GGA-PBE run on α-LiAlO₂, neutral Fᵢ center, supercell of 28 atoms finished: net spin moment of the cell = 1 μB, largest spin moment on one atom = 0.424 μB
PBEsol0 run on 2H-SiC in P63mc, Ga substituting for Si, 5.56% Ga (remark: doubtful) finished: net spin moment of the cell = 0.250 μB, largest spin moment on one atom = 0.022 μB
DFT-LDA run on tetragonal Ba₃Hf₂SnO₉ in P4/mmm, #123, N_{O} center (site 2 of 4), dopant: N, 11.1% finished: net spin moment of the cell = 1 μB, largest spin moment on one atom = 0.537 μB
GGA-PBE run on alpha-NaS, Br_{S} center (site 2 of 2), dopant: Br, 16.7% (remark: doubtful) finished: net spin moment of the cell = 0.200 μB, largest spin moment on one atom = 0.080 μB